Calculated properties

La₂PdAu₃Ge₄ (P4mm), (1 1 2) surface plane, top layer half a plane of Au, then PdGe and, on the other side, top layer half a plane of Au, then Ge by r2SCAN meta-GGA → mean specific surface energy 1.02 J m⁻², directionally averaged mean tensile surface stress f 1.3 N/m
Cu2MnSiSe4 (Pmn21), neutral Mn vacancy, Mn-rich by r2SCAN meta-GGA → formation energy before relaxation 2.22 eV